a free-standing (110) film of 6 cation layers cut from tetragonal (P42/nmc) HfO2, indexed on a 3.6 × 3.6 × 5.2 Å cell, with 2 NH3 taken up on each face per 26 Å² cell by HSE06 on r2SCAN+rVV10 geometries (remark: not checked against measurements; the film left that phase as it relaxed, and what it became depends on the search; the phase may yet survive in DFT; sensitive to the arrangement of H) => abs. face-to-face vacuum-level offset 0.00 eV
2×2 Al adatom structure of clean AlN(000-1), reaction Ga(CH3)3(g) → Ga(CH3)2* + CH3* (dissociative adsorption; Ga(CH3)2 goes to the N rest atom and CH3 to the Al adatom) at an adatom and the nearest rest atom (bare Al and bare N), A = 1.00 nm² per surface cell by r2SCAN+rVV10 => zero-point energy correction to the activation energy from the adsorbed state -0.03 eV, difference in zero-point energy between the transition state and the separated reactants -0.04 eV, ΔZPE_ads before reaction -0.01 eV, zero-point energy correction to the reaction energy from the separated reactants to the product -0.01 eV
dysprosium-doped HfO<sub>2</sub>, monoclinic P21/c polymorph, 18.8% cation-site substitution, 4.69% of O sites vacant as compensation, 0 GPa, Hf<sub>26</sub>Dy<sub>6</sub>O<sub>61</sub> quasirandom supercell, single configuration by DFT (LDA) (remark: not checked against measurements) => direction-averaged optical permittivity 4.80
amorphous In-Zn oxide (In:Zn = 1:5), O atom (bonded to 1 In and 3 Zn at 1.94 to 2.17 Å) (the lower in coupling of 2 such), defect-free, quenched sample 1 by LAK on r2SCAN geometries (remark: such values missed their lab check; a learned potential made the glass) => ¹⁷O NMR quadrupolar coupling parameter C_Q -2.84 MHz
CH<sub>4</sub>-adsorbed hydroxylated bixbyite Y<sub>2</sub>O<sub>3</sub> (111) surface, 3.1 bridging OH groups/nm², molecularly adsorbed at 0.52 per nm² by HSE06-D3//r2SCAN+rVV10 (remark: not checked against measurements) => adsorbate binding energy E<sub>b</sub> (more negative = stronger binding) -0.34 eV
a-Al<sub>2</sub>O<sub>3</sub> functionalized with OH at 7.2 groups/nm², surface O atom (bonded to H and 2 Al, and to Hf of the adsorbate; donating an H bond to O; 1.4 Å below the adsorbate-free surface's top heavy atom) beside intact adsorbed HfCl4, at a coverage of 0.90/nm² by HSE06 ΔSCF on r2SCAN+rVV10 geometries (remark: its lab check passed, but had no case like this; one small patch, and a learned potential made the glass; the surface is metastable, as it has a lower form; a bond of the surface opens) => O 1s BE (vs. E<sub>vac</sub> of the adsorbate-free surface, one-point calibration to experiment) 537.37 eV, XPS chemical shift of O 1s from the substrate component 1.38 eV
oxygen vacancy in amorphous In–Ga–Zn–O (In:Ga:Zn = 1:2:1), E<sub>F</sub> at the CBM, referenced to ½O<sub>2</sub> by DFT (r2SCAN) (remark: a learned potential made the glass; not checked against measurements) => SD of E<sub>form</sub> over sites (charge state +2) 0.74 eV, SD of E<sub>form</sub> over sites (charge state 0) 0.28 eV
gaseous NiCp(OH)⁺, doublet, cation of: (cyclopentadienyl)(hydroxo)nickel by ωB97X-D3(BJ) => charge on the Ni atom from Hirshfeld population analysis (HPA) 0.45 e, cyclopentadienyl Hirshfeld charge q(Cp) 0.63 e, Hirshfeld charge of the hydroxo ligand -0.07 e, net Hirshfeld spin population at the Ni site 0.94, Hirshfeld spin population on the Cp ligand -0.16, Hirshfeld ρ<sub>s</sub>(OH ligand) 0.23
dissociative electron capture by gaseous GaClI to give GaI⁻ and atomic chlorine by CCSD(T)//ωB97X-D3(BJ) (remark: not checked against measurements) => minimum energy thermochemically required for the reaction at 0 K 1.63 eV
orthorhombic yttrium fluoride, Sn substituting for Y (SnY) by DD-RSH-CAM (remark: the carriers may be the host's own; a charge may not be stable; the host's gap may be too wide; this method missed its lab check) => E(1-/2-) - E<sub>VBM</sub> 11.36 eV, E<sub>CBM</sub> - E(1-/2-) 2.20 eV, E(2-/3-) - E<sub>VBM</sub> 11.92 eV, E<sub>CBM</sub> - E(2-/3-) 1.65 eV
removal of OH from gaseous SiOF(OH) to leave SiOF by PBE0-D3(BJ)//ωB97X-D3(BJ) (remark: not checked against measurements) => bond dissociation energy D_0 5.13 eV
bare W(110), reaction HfCp(NMe2)3 → C11H22HfN3* + H* (by C-H scission; HfCp(NMe2)3 = (cyclopentadienyl)tris(dimethylamido)hafnium) at a full inhibitor layer of trichloro(propyl)silane (bound by Si(nPr)Cl3 → SiC3H7* + 3 Cl*; 1.3 per nm²), less one molecule per cell,, 1.48 nm² cell by r2SCAN+rVV10 (remark: an unconfirmed saddle; the inhibitors move aside, over an unknown barrier) => q<sub>B</sub>(reacting W, TS) from Bader charge analysis 0.20 e, q<sub>B</sub>(reacting C, TS) from Bader charge analysis 0.12 e, q<sub>B</sub>(reacting H, TS) from Bader charge analysis -0.17 e
a-InGaZnO<sub>4</sub> (low density, 5.53 g/cc), O vacancy holding one H (charge 0; as H on metal; the missing O was bonded to 2 In and 1 Ga; nearest metals In at 1.9 Å, Ga at 2.0 Å, In at 2.2 Å, Zn at 3.9 Å and Zn at 3.9 Å) by HSE06 on r2SCAN geometries (remark: not checked against measurements; a learned potential made the glass; this form is never the stable one in HSE06) => standard deviation of the full EPR spectrum due to In, Ga and H hyperfine splittings 326.2 mT, rms EPR linewidth ΔB<sub>rms</sub> (whole pattern, In, Ga and H hyperfine structure, top-contributing nucleus left out) 189.3 mT, PR_spin (fraction of cell, ≈170 atoms) 0.047
4H-silicon carbide, complex formed by an interstitial H atom and P substituting for Si (H<sub>i</sub>–P<sub>Si</sub>), hexagonal Si site, spin moment 1 μB in charge state +1 and 0 μB in charge state 0, metastable in charge state +1 by hybrid DFT (HSE06) (remark: one charge is never the lowest (negative U)) => E(1+/0) - E<sub>VBM</sub> 0.67 eV, E<sub>CBM</sub> - E(1+/0) 2.47 eV
a-InGaZnO (In:Ga:Zn = 3:1:2), O atom (bonded to 1 In and 3 Zn; to 1 In and 4 Zn without the defect; 2.91 Å from the defect) at an O vacancy holding one H (charge -1; as H on metal; the missing O was bonded to 2 In, 1 Ga and 1 Zn; nearest metals Zn at 1.9 Å, Ga at 2.0 Å, In at 2.1 Å, In at 2.4 Å and Ga at 3.4 Å) by LAK on r2SCAN geometries (remark: such values missed their lab check; a learned potential made the glass; it may ionize in a larger cell; metals trap two of the electrons, and in HSE06 such forms are almost never as stable as charge +1) => ¹⁷O NMR quadrupolar coupling parameter C_Q 1.50 MHz
the gas-phase reaction Sc(NMe2)3 → ScH(NMe2)2 + MeN=CH2 by r2SCAN-D4//PBE0-D3(BJ) (remark: not checked against measurements; the saddle lies below the separated products) => H<sub>TS</sub> − H<sub>reactants</sub> at 298 K, single step 106.3 kJ/mol
gas-phase electron-impact dissociative ionization SnCl<sub>3</sub>(NiPr<sub>2</sub>) + e⁻ → SnCl<sub>2</sub>(NiPr<sub>2</sub>)⁺ (weakly bound complex) + Cl + 2e⁻ by r2SCAN-D4//ωB97X-D3(BJ) (remark: not checked against measurements) => minimum energy thermochemically required for the reaction at 0 K 8.98 eV
an N dangling bond (backed by three Ga) near the interface of SiO2 on the polar faces of Al0.25Ga0.75N, 0.9 Å into the Al0.25Ga0.75N from interface 2, the N face, (000-1), of Al0.25Ga0.75N against SiO2, total charge +1, reaction: N-H + H on an anion → bare N + H2 by HISS + transition-state theory with a kT/h prefactor (remark: one path at one site in one model; a lower spin state wasn't relaxed; not checked against measurements) => log10 of the forward rate constant (s⁻¹) from the ZPE-corrected barrier at 125 °C -65.7, log10 of the forward rate constant (s⁻¹) from the ZPE-corrected barrier at 400 °C -33.3
copper (Fm-3m), Ti_Cu-O_i pair, 108-site cell, d<sub>pair</sub> = 4.12 Å, 1 host neighbor in common, CN(O–Cu) = 6 by DFT (r2SCAN) => relaxation volume difference ΔΩ<sub>rel</sub> (pair minus sum of isolated defects) -0.1 Å³, maximum displacement d<sub>max</sub> of the host atoms 0.22 Å, Ti Bader charge 1.39 e, d<sub>min</sub>(Ti-Cu) 2.50 Å, off-center displacement of Ti 0.05 Å, O Bader charge -1.15 e
H2S adsorbed on hydroxylated bixbyite In2O3(111), with 3.4 bridging OH per nm², coverage 0.56 per nm², intact by r2SCAN+rVV10 (remark: at best metastable, as a reacted form is lower in r2SCAN+rVV10) => surface deformation energy 0.06 eV, deformation energy of the adsorbate 0.04 eV, interaction energy (E<sub>int</sub>) of the distorted fragments, adsorbate and surface -0.72 eV, nonlocal dispersion contribution to the adsorption energy -0.15 eV, ΔE<sub>ZPE</sub> on adsorption 0.06 eV, largest harmonic wavenumber of the adsorbed species 2602 cm-1
the reaction Rh(acac)3* → Rh(CH3C(O)CHC(CH2)O)(acac)2* + H* on Rh(111) precovered with 23.5 B per nm², 1.57 nm² cell, acac: acetylacetonate by r2SCAN+rVV10//rev-vdW-DF2 (remark: the same calculation in rev-vdW-DF2 missed its lab check on clean surfaces' barriers; the surface itself rearranges; the layer has a lower arrangement that the search missed; the search may have missed a lower arrangement of the layer; the slab's lower magnetic state isn't used) => activation energy (E<sub>a</sub>) relative to the adsorbed reactant state 0.99 eV
C54 TiSi2(001) with 15.9 O atoms per nm², deposited at random and annealed, mean of 2 samples, 157 Å² surface cell, with a the shortest axis and c the longest by DFT (r2SCAN) (remark: the bare face reconstructs in this cell) => mean Si-O bond length at the interface with the substrate, added-atom bonds only 1.70 Å, mean Ti-O bond length at the interface with the substrate, added-atom bonds only 2.08 Å
amorphous In-Ga-Zn oxide (In:Ga:Zn = 2:1:1), Zn atom (neighbours O at 1.89, 1.96, 2.03 and 2.20 Å; nearest metal Zn at 2.76 Å), defect-free, quenched sample 4 by r2SCAN ΔSCF (remark: not checked against measurements; a learned potential made the glass) => ΔBE(Zn 2p) relative to the Zn mean in the defect-free film 0.08 eV
5-atom In cluster on Ru(0001), with a full layer of H in fcc hollows, adsorbed without reacting with the surface by r2SCAN+rVV10 (remark: this method missed its lab check; a larger cell may hold a lower, longer shape) => energy of the heaped or upright form less the flat-lying form 0.47 eV